With r²SCAN, we obtain for zirconium tin oxide (ZrSnO4) in Cmmm, #65 a Zr 4d PDOS per atom integrated over occupied states of 1.7, an occupied Zr 4d band centre relative to the VBM of -3.19 eV, a Sn 5s PDOS per atom integrated over occupied states of 0.6, an occupied Sn 5s band centre relative to the VBM of -6.47 eV, a Sn 5p PDOS per atom integrated over occupied states of 0.9 and an occupied Sn 5p band centre relative to the VBM of -3.92 eV.

Calculations on the Y-Au-Ga compound Y3Au4Ga4 in Immm, #71 with r²SCAN yield an Y 4d PDOS per atom integrated over occupied states of 2.0, an occupied Y 4d band centre relative to EF of -2.70 eV, an Au 5d PDOS per atom integrated over occupied states of 9.5, an occupied Au 5d band centre relative to EF of -5.29 eV, a Ga 4s PDOS per atom integrated over occupied states of 1.2 and an occupied Ga 4s band centre relative to EF of -6.65 eV.

Calculations on CmIn in P4/mmm, #123 with r²SCAN yield an In 5p PDOS per atom integrated over occupied states of 2.0 and an occupied In 5p band centre relative to EF of -1.97 eV.

Calculations on cesium copper sulfide (Cs4Cu6S5) in P31m, #157 with r2SCAN+rVV10 yield a Cs 5p PDOS per atom integrated over occupied states of 6.0, an occupied Cs 5p band centre relative to the VBM of -8.52 eV, a Cu 3d PDOS per atom integrated over occupied states of 9.7, an occupied Cu 3d band centre relative to the VBM of -1.85 eV, a S 3p PDOS per atom integrated over occupied states of 5.1 and an occupied S 3p band centre relative to the VBM of -2.79 eV.